Calculated properties

Calculations on a surface Ga atom (bonded to 4 N, and to Al of the adsorbate; 1.1 Å below the adsorbate-free surface's top heavy atom) beside reacted AlCl3 (split into AlCl2 (on Ga and N) and Cl (on Ga)) on GaN(101̄0) (clean surface) (at a coverage of 1.01/nm²) with r²SCAN ΔSCF on r²SCAN+rVV10 geometries (remark: its lab check passed, but had no case like this; its calibration, in a metal, may not carry over; other products may be lower) yield a Ga 2p3/2 binding energy (referenced to the vacuum level of the adsorbate-free surface, calibrated to one measured line) of 1121.79 eV. With PBEsol ΔSCF on r²SCAN+rVV10 geometries, we obtain for a surface Ga atom (bonded to 3 As, and to F of the adsorbate; 0.4 Å below the adsorbate-free surface's top heavy atom) beside reacted XeF2 (split into Xe (with no bond to the surface), F (on Ga) and F (on As)) on bare In0.5Ga0.5As(110) (coverage 0.69 per nm²) (remark: its lab check passed, but had no case like this; the alloy is an ordered stand-in; its calibration, in a metal, may not carry over; other products may be lower) a Ga 2p3/2 binding energy (referenced to the vacuum level of the adsorbate-free surface, calibrated to one measured line) of 1121.49 eV.